HSE06 gives Si<sub>Zr</sub> in Hf1 O4 Zr1 in Cmmm, No. 65 (remark: this charge state isn't settled) a distance from the Si atom to its nearest neighbour, O (charge -2) of 1.81 Å and a displacement of the Si atom from the lattice site (charge -2) of 0.44 Å.